DFT results

- clean Pt(111) surface, one impact of a neutral 6.8 eV Xe atom, incident at 30° from the normal, on a line that passes 0.41 Å from Pt at the top and 0.81 Å from Pt 2.3 Å below the top, slab at 0 K, at the moment of the greatest force on the projectile: PBEsol on r2SCAN geometries (remark: not checked against measurements; one trajectory, not a mean) E_pot relative to the resting slab plus the isolated projectile 3.77 eV
- graphite(0001), one impact of a neutral 5 eV Ar atom, incident at 60° from the normal, on a line that passes 1.80 Å from C at the top and 0.95 Å from C at the top, slab at 0 K, at the moment of the greatest force on the projectile: PBEsol on r2SCAN geometries (remark: not checked against measurements; one trajectory, not a mean) E_pot relative to the resting slab plus the isolated projectile 0.80 eV
- uncovered (-111) face of HfO2 in the monoclinic phase, one impact of a neutral 50 eV Ar atom, incident along the normal, aimed at a point 0.1 Å from the highest atom, which is O, on a line that passes 0.10 Å from O at the top and 1.82 Å from Hf 0.9 Å below the top, slab at 0 K, at the moment of the greatest force on the projectile: RPBE on r2SCAN geometries (remark: not checked against measurements; one trajectory, not a mean) E_pot relative to the resting slab plus the isolated projectile 23.82 eV
- clean W(110) surface, one impact of a neutral 25 eV Ar atom, incident along the normal, aimed at a point 0.1 Å from the middle of the widest gap between the top atoms, on a line that passes 1.57 Å from W at the top and 1.73 Å from W at the top, slab at 0 K, at the moment of the greatest force on the projectile: r2SCAN+rVV10 on r2SCAN geometries (remark: not checked against measurements; one trajectory, not a mean) E_pot relative to the resting slab plus the isolated projectile 15.08 eV
- clean Cu(111) surface, one impact of a neutral 5 eV H atom, incident along the normal, on a line that passes 0.71 Å from Cu at the top and 1.90 Å from Cu at the top, slab at 0 K, at the moment of the greatest force on the projectile: PBEsol on r2SCAN geometries (remark: not checked against measurements; one trajectory, not a mean; leaves out the loss to the electrons, which may be larger) E_pot relative to the resting slab plus the isolated projectile 1.51 eV
- bare Si(100), with buckled dimers (p(2×2)), one impact of a neutral 5 eV Cl atom, incident along the normal, aimed at a point 0.1 Å from the highest Si atom, on a line that passes 0.10 Å from Si at the top and 1.82 Å from Si 1.4 Å below the top, slab at 0 K, at the moment of the greatest force on the projectile: RPBE on r2SCAN geometries (remark: not checked against measurements; one trajectory, not a mean) E_pot relative to the resting slab plus the isolated projectile 0.80 eV